DFT results

Ba-Sn compound Ba3Sn2 (space group P43212), (100) surface, film 9.8 angstroms in thickness | r2SCAN | specific surface energy: 0.60 J m⁻²
As2 Cu1 Mg2 O8 (space group P-1), (001) surface, film 12.4 angstroms in thickness | SevenNet-l3i5 (machine-learned potential) | specific surface energy: 0.36 J m⁻²
Al4 As4 Ga1 P1 (space group Imm2), (100) surface, film 8.0 angstroms in thickness | SevenNet-0 (machine-learned potential) | specific surface energy: 0.62 J m⁻²
W-Rh compound WRh2 (space group I41/amd), (001) surface, film 22.9 angstroms in thickness | PBEsol | specific surface energy: 3.47 J m⁻²
tantalum cobalt aluminum antimonide Ta2Co2AlSb (space group I-42d), (110) surface, film 6.1 angstroms in thickness | optPBE-vdW (remark: doubtful: it includes the strain energy of another functional's geometry) | specific surface energy: 2.34 J m⁻²
Ag1 Na2 O4 P1 (space group I-42m), (100) surface, film 12.1 angstroms in thickness | PBEsol | specific surface energy: 0.76 J m⁻²
O2 Pr2 Te1 (space group I4/mmm), (100) surface, film 7.9 angstroms in thickness | PBEsol | specific surface energy: 1.02 J m⁻²
ordered Rb0.5K2.5As (space group P3m1), (11-20) surface, film 5.8 angstroms in thickness | r2SCAN | specific surface energy: 0.19 J m⁻²
bismuth manganese selenide BiMnSe3 (space group P21/m), (010) surface, film 5.5 angstroms in thickness | PBEsol | specific surface energy: 0.39 J m⁻²
B1 La1 S3 (space group P21/m), (100) surface, film 15.1 angstroms in thickness | r2SCAN | specific surface energy: 0.26 J m⁻²
tantalum aluminum germanide Ta4AlGe (space group I422), (100) surface, film 12.5 angstroms in thickness | r²SCAN+D3(BJ) | specific surface energy: 3.29 J m⁻²
Be1 Sb2 Si1 (space group I-42d), (110) surface, film 8.2 angstroms in thickness | r2SCAN | specific surface energy: 0.82 J m⁻²
Co-Pd compound CoPd3 (space group R-3m), (11-20) surface, film 6.7 angstroms in thickness | r2SCAN (remark: doubtful: it includes the strain energy of another functional's geometry) | specific surface energy: 1.74 J m⁻²
La-Pd-Cu-In compound La3Pd2CuIn3 (space group P-62m), (10-10) surface, film 19.7 angstroms in thickness | PET-OMAD-S (machine-learned potential) | specific surface energy: 1.04 J m⁻²
Mg2Ni3P (space group P63/mmc), (10-10) surface, 12.7 Å film | PET-MAD-S 1.6 (machine-learned potential) | specific surface energy: 1.65 J m⁻²
cadmium bismuth antimonide CdBiSb (space group P3m1), (11-20) surface, film 12.8 angstroms in thickness | PET-OMat-S (machine-learned potential) | specific surface energy: 0.28 J m⁻²